Calculated properties

With HSE06 on r2SCAN geometries, we obtain for a Zn atom (bonded to 4 O; 3.03 Å from the defect) at an O vacancy holding one H (charge -1; as H on metal; the missing O was bonded to 1 In, 1 Ga and 2 Zn; nearest metals Ga at 1.5 Å, Zn at 1.9 Å, In at 2.0 Å, Zn at 2.7 Å and Zn at 2.8 Å) in amorphous In-Ga-Zn oxide (In:Ga:Zn = 5:1:6) (remark: such values missed their lab check; a learned potential made the glass; it may ionize in a larger cell; metals trap two of the electrons, and in HSE06 such forms are almost never as stable as charge +1) a ⁶⁷Zn NMR quadrupolar coupling parameter C_Q of -20.8 MHz. With LAK on r2SCAN geometries, we obtain for a Zn atom (bonded to 4 O and 1 H; to 5 O without the defect; 1.78 Å from the defect) at an O vacancy with one H 2.6 Å away (charge -1; as H on metal; the missing O was bonded to 3 In and 1 Zn; the metals nearest to the vacant site are In at 1.8 Å, Zn at 2.3 Å, In at 2.3 Å, In at 2.6 Å and Zn at 2.8 Å) in In-Ga-Zn oxide (amorphous, 2:1:3 metal atomic ratio) (remark: such values missed their lab check; a learned potential made the glass; it may ionize in a larger cell; metals trap two of the electrons, and in HSE06 such forms are almost never as stable as charge +1) a ⁶⁷Zn NMR quadrupolar coupling parameter C_Q of 18.2 MHz. With r2SCAN with semicore states, we obtain for a Zn atom (bonded to 4 O at 1.99 to 2.05 Å) in In-Ga-Zn oxide (amorphous, 1:3:6 metal atomic ratio) (non-defective cell, melt-quench realization 7) (remark: such values missed their lab check; a learned potential made the glass) a ⁶⁷Zn NMR quadrupolar coupling parameter C_Q of -13.8 MHz. Calculations on a Zn atom (bonded to 4 O at 1.92 to 2.04 Å) (the 3rd highest in coupling of 3 such) in In-Ga-Zn oxide (amorphous, 5:1:3 metal atomic ratio) (non-defective cell, melt-quench realization 5) with r2SCAN with semicore states (remark: such values missed their lab check; a learned potential made the glass) yield a ⁶⁷Zn NMR quadrupolar coupling parameter C_Q of -21.4 MHz. Calculations on a Zn atom (bonded to 4 O; 2.81 Å from the defect) at an O vacancy holding two H (charge 0; as two H on metals; the missing O was bonded to 3 In and 1 Zn; nearest metals In at 1.7 Å, Zn at 2.3 Å, In at 2.4 Å, In at 2.7 Å and In at 3.6 Å) in amorphous In-Zn mixed oxide with a molar In-to-Zn ratio of 1:3 with HSE06 on r2SCAN geometries (remark: such values missed their lab check; a learned potential made the glass) yield a ⁶⁷Zn NMR quadrupolar coupling parameter C_Q of 32.6 MHz. With LAK on r2SCAN geometries, we obtain for a Zn atom (bonded to 4 O; 2.40 Å from the defect) at interstitial H (charge +1; as a hydroxyl; nearest metals Zn at 2.4 Å, In at 2.6 Å, In at 2.7 Å, In at 2.8 Å and In at 3.4 Å) in In-Ga-Zn oxide (amorphous, 3:1:1 metal atomic ratio) (remark: such values missed their lab check; a learned potential made the glass; the sign means little, as η is near 1) a ⁶⁷Zn NMR quadrupolar coupling parameter C_Q of -13.2 MHz. Calculations on a Zn atom (bonded to 4 O; 3.91 Å from the defect) at an O vacancy (charge 0; the missing O was bonded to 1 In and 2 Ga; nearest metals Ga at 1.7 Å, Ga at 1.8 Å, In at 2.6 Å, In at 3.2 Å and Zn at 3.5 Å) in In-Ga-Zn oxide (amorphous, 2:3:1 metal atomic ratio) with LAK on r2SCAN geometries (remark: such values missed their lab check; a learned potential made the glass) yield a ⁶⁷Zn NMR quadrupolar coupling parameter C_Q of 38.4 MHz. Calculations on a Zn atom (bonded to 5 O; 3.89 Å from the defect) at interstitial H (charge -1; as H on metal; nearest metals Zn at 1.8 Å, In at 1.9 Å, Zn at 2.3 Å, Zn at 2.9 Å and In at 3.5 Å) in amorphous In-Zn oxide (In:Zn = 2:1) with r²SCAN (remark: such values missed their lab check; a learned potential made the glass; usually not the lowest form at this charge) yield a ⁶⁷Zn NMR quadrupolar coupling parameter C_Q of 15.7 MHz and an asymmetry parameter of the nuclear quadrupole interaction of 0.61. With r²SCAN, we obtain for a Zn atom (bonded to 4 O; 3.07 Å from the defect) at an O vacancy holding two H (charge 0; as two H on metals; the missing O was bonded to 1 Ga and 3 Zn; nearest metals Ga at 1.6 Å, Zn at 2.1 Å, Zn at 2.2 Å, Zn at 3.0 Å and Zn at 3.5 Å) in amorphous Ga-Zn mixed oxide with a molar Ga-to-Zn ratio of 1:5 (remark: such values missed their lab check; a learned potential made the glass; includes a lasting rearrangement of the glass) a ⁶⁷Zn NMR quadrupolar coupling parameter C_Q of 16.2 MHz and an asymmetry parameter of the nuclear quadrupole interaction of 0.75. With HSE06 on r2SCAN geometries, we obtain for a Zn atom (bonded to 4 O; 3.68 Å from the defect) at interstitial H (charge -1; as a hydroxyl; nearest metals Zn at 2.3 Å, Zn at 2.3 Å, Zn at 2.5 Å, Zn at 2.5 Å and In at 2.6 Å) in amorphous In-Zn mixed oxide with a molar In-to-Zn ratio of 1:5 (remark: such values missed their lab check; a learned potential made the glass; it may ionize in a larger cell; metals trap two of the electrons, and in HSE06 such forms are almost never as stable as charge +1) a ⁶⁷Zn NMR quadrupolar coupling parameter C_Q of 19.0 MHz. Calculations on a Zn atom (bonded to 4 O; 2.91 Å from the defect) at interstitial H (charge -1; as H on metal; nearest metals Ga at 1.6 Å, Zn at 2.2 Å, Ga at 2.5 Å, Zn at 2.9 Å and Zn at 3.0 Å) in amorphous Ga-Zn mixed oxide with a molar Ga-to-Zn ratio of 1:1 with r²SCAN (remark: such values missed their lab check; a learned potential made the glass; usually not the lowest form at this charge) yield a ⁶⁷Zn NMR quadrupolar coupling parameter C_Q of 24.1 MHz and an asymmetry parameter of the nuclear quadrupole interaction of 0.75. With LAK on r2SCAN geometries, we obtain for a Zn atom (bonded to 4 O at 1.92 to 2.09 Å) in amorphous Ga-Zn mixed oxide with a molar Ga-to-Zn ratio of 2:1 (non-defective cell, melt-quench realization 8) (remark: such values missed their lab check; a learned potential made the glass) a ⁶⁷Zn NMR quadrupolar coupling parameter C_Q of 22.6 MHz. With HSE06 on r2SCAN geometries, we obtain for a Zn atom (bonded to 4 O; 2.41 Å from the defect) at interstitial H (charge +1; as a hydroxyl; nearest metals Ga at 2.3 Å, Zn at 2.4 Å, Zn at 2.4 Å, Ga at 2.7 Å and Ga at 3.0 Å) in In-Ga-Zn oxide (amorphous, 1:4:1 metal atomic ratio) (remark: such values missed their lab check; a learned potential made the glass) a ⁶⁷Zn NMR quadrupolar coupling parameter C_Q of 14.4 MHz. Calculations on a Zn atom (neighbours O at 1.96, 2.03, 2.12 and 2.34 Å; H at 1.72 Å; nearest metal Zn at 2.85 Å; 1.72 Å from the defect) at an O vacancy holding two H (charge 0; as two H on metals; the missing O was bonded to 2 In and 1 Zn; nearest metals Zn at 1.9 Å, In at 2.2 Å, In at 2.4 Å, Zn at 3.2 Å and In at 3.4 Å) in amorphous In-Zn mixed oxide with a molar In-to-Zn ratio of 5:1 with LAK on r2SCAN geometries (remark: such values missed their lab check; a learned potential made the glass; the structure isn't a minimum in HSE06) yield a ⁶⁷Zn NMR quadrupolar coupling parameter C_Q of -13.3 MHz and an asymmetry parameter of the nuclear quadrupole interaction of 0.86. Calculations on a Zn atom (bonded to 4 O; 3.45 Å from the defect) at an O vacancy (charge 0; the missing O was bonded to 2 Ga and 1 Zn; nearest metals Ga at 1.3 Å, Zn at 1.8 Å, Ga at 2.4 Å, Ga at 2.9 Å and Zn at 3.5 Å) in amorphous Ga-Zn mixed oxide with a molar Ga-to-Zn ratio of 5:1 with HSE06 on r2SCAN geometries (remark: such values missed their lab check; a learned potential made the glass) yield a ⁶⁷Zn NMR quadrupolar coupling parameter C_Q of 10.3 MHz. Calculations on a Zn atom (neighbours O at 1.95, 1.96 and 2.03 Å; H at 1.60 Å; nearest metal Zn at 2.69 Å; 1.6 Å from the defect) at interstitial H (charge -1; as H on metal; nearest metals Zn at 1.6 Å, In at 1.8 Å, Zn at 2.4 Å, Zn at 2.9 Å and Zn at 3.1 Å) in amorphous In-Zn mixed oxide with a molar In-to-Zn ratio of 1:2 with LAK on r2SCAN geometries (remark: such values missed their lab check; a learned potential made the glass; usually not the lowest form at this charge) yield a ⁶⁷Zn NMR quadrupolar coupling parameter C_Q of -14.7 MHz and an asymmetry parameter of the nuclear quadrupole interaction of 0.46. With HSE06 on r2SCAN geometries, we obtain for a Zn atom (bonded to 3 O; 3.58 Å from the defect) at an O vacancy holding one H (charge +1; as H on metal; the missing O was bonded to 1 In and 2 Zn; nearest metals Zn at 1.8 Å, In at 2.1 Å, Zn at 2.4 Å, Zn at 3.4 Å and Zn at 3.5 Å) in amorphous In-Zn mixed oxide with a molar In-to-Zn ratio of 1:1 (remark: such values missed their lab check; a learned potential made the glass; the structure isn't a minimum in HSE06) a ⁶⁷Zn NMR quadrupolar coupling parameter C_Q of 51.3 MHz. With r²SCAN, we obtain for a Zn atom (bonded to 4 O; 2.67 Å from the defect) at interstitial H (charge -1; as a hydroxyl; nearest metals Ga at 2.5 Å, Zn at 2.6 Å, Ga at 2.7 Å, Zn at 2.7 Å and Zn at 2.7 Å) in amorphous Ga-Zn oxide (Ga:Zn = 1:2) (remark: such values missed their lab check; a learned potential made the glass; metals trap two of the electrons, and in HSE06 such forms are almost never as stable as charge +1) a ⁶⁷Zn NMR quadrupolar coupling parameter C_Q of 26.2 MHz and an asymmetry parameter of the nuclear quadrupole interaction of 0.85. With r²SCAN, we obtain for a Zn atom (neighbours O at 1.95, 2.00, 2.00 and 2.13 Å; H at 1.86 Å; nearest metal Zn at 2.95 Å; 1.86 Å from the defect) at interstitial H (charge -1; as H on metal; nearest metals Zn at 1.9 Å, In at 1.9 Å, Zn at 2.2 Å, Zn at 2.5 Å and Zn at 3.2 Å) in In-Ga-Zn oxide (amorphous, 1:1:4 metal atomic ratio) (remark: such values missed their lab check; a learned potential made the glass; usually not the lowest form at this charge; includes a lasting rearrangement of the glass) a ⁶⁷Zn NMR quadrupolar coupling parameter C_Q of -9.9 MHz and an asymmetry parameter of the nuclear quadrupole interaction of 0.66. Calculations on a Zn atom (bonded to 4 O at 1.92 to 2.16 Å) in a-InGaZnO₄ obtained at a quenching rate of 3 K ps⁻¹ (non-defective cell, melt-quench realization 6) with r2SCAN with semicore states (remark: such values missed their lab check; a learned potential made the glass) yield a ⁶⁷Zn NMR quadrupolar coupling parameter C_Q of -28.1 MHz. Calculations on a Zn atom (bonded to 4 O; 2.73 Å from the defect) at interstitial H (charge -1; as H on metal; nearest metals Ga at 1.6 Å, In at 2.2 Å, Zn at 2.6 Å, Zn at 2.7 Å and Ga at 3.6 Å) in amorphous In-Ga-Zn oxide (In:Ga:Zn = 1:1:2) with HSE06 on r2SCAN geometries (remark: such values missed their lab check; a learned potential made the glass; usually not the lowest form at this charge; includes a lasting rearrangement of the glass) yield a ⁶⁷Zn NMR quadrupolar coupling parameter C_Q of -11.5 MHz.